With r²SCAN, we obtain for the (010) surface of MgZn2Se3 (space group Cc) a surface energy of 0.45 J/m2.